Q: What does r2SCAN give for a neutral Ta vacancy in HfTa2C3 (P-3m1) (24-atom cell)?
A: The average displacement of first-nearest-neighbor atoms away from the defect site is 0.067 Å and the maximum displacement of a host atom from its unrelaxed position is 0.078 Å.

Q: What does PBE give for a neutral Ir vacancy in IrSn (P-3m1) (36-atom cell, Ir-rich) (remark: doubtful)?
A: The ΔE_f is 0.48 eV.

Q: What does MACE-MPA-0 (machine-learned potential) give for Fe3Co2Ni (P4/mmm)?
A: The E_f is -0.01 eV/atom.

Task: estimate the PBE result for Sc₄In₃AlN₈ (#8) (remark: doubtful: it includes the strain energy of another functional's geometry).
Answer: E_f -0.93 eV/atom

Task: estimate the RPBE result for PtPdSi2 (Pmc21).
Answer: calculated bandgap 0.00 eV

Task: estimate the HSEsol result for HgSO₄ (#31).
Answer: calculated min. direct gap 3.671 eV

Task: estimate the PBEsol result for Hg substituting for Ga in chalcopyrite CuGaS2 (I-42d) (1 in 8).
Answer: unit cell dimension a 5.314 Å, unit-cell parameter c 10.69 Å, mean distance between the dopant and its 4 nearest neighbours 2.499 Å and relative change in mean atomic volume 1.498 %

Task: estimate the PBEsol result for a TiN(112̄0) slab (#187) (thickness t = 5.7 Å).
Answer: average nearest-neighbor distance ⟨d_NN⟩ 1.983 Å, geometric slab thickness excluding atomic radii 4.078 Å and shortest nearest-neighbor distance 1.918 Å

Q: What does PET-MAD-S 1.6 (machine-learned potential) give for YRe₂SiC (#63)?
A: The E_f is -0.57 eV/atom.

Q: What does PBEsol give for a neutral Zr-on-I antisite in a sheet of ZrPI (36-atom cell) (remark: doubtful)?
A: The conduction band minimum below the vacuum level is 5.05 eV.

Task: estimate the r2SCAN result for AlIn₂GaAsP₃ (#8).
Answer: calculated density 4.362 g/cm³, average nearest-neighbor distance ⟨d_NN⟩ 2.438 Å, unit cell dimension a 8.099 Å, b-axis length 8.072 Å, unit-cell parameter c 5.755 Å and lattice angle β of the conventional cell 90.01 deg

Task: estimate the SCAN result for neutral O at an interstitial site in HfNbCN (#160) (28-atom cell, μ_i = μ_i(pure element)) (remark: doubtful: it includes the strain energy of another functional's geometry).
Answer: ΔE_f 0.20 eV